RuZrTiN3 (space group P3m1), S substituting for N (next to 3 Ru and 3 Ti), 16.7% S by revPBE -> near-Fermi-level density of states (DOS, window half-width ≈ 0.4 eV) 0.354 states/eV per atom
Hf2CN (space group R-3m), substitutional Zr on the Hf site, sublattice concentration 1/14 by GGA-PBEsol -> near-Fermi-level density of states (DOS, window half-width ≈ 0.4 eV) 0.220 states/eV per atom
Ta2Nb2C3 (space group R3m), neutral Ta-site vacancy (3-fold site), 28 atoms per supercell by GGA-PBE -> near-Fermi-level density of states (DOS, window half-width ≈ 0.4 eV) 0.469 states/eV per atom
Ta5NbC6 (space group Pmmm), substitutional Mo on the Ta site (site 3 of 3), 10% Mo doping by GGA-PBE -> near-Fermi-level density of states (DOS, window half-width ≈ 0.4 eV) 0.338 states/eV per atom